Simulation summary

Calculations on Fe4Pd3Ni (space group I4/mmm) with r²SCAN yield a volume of 13.1 Å³/atom.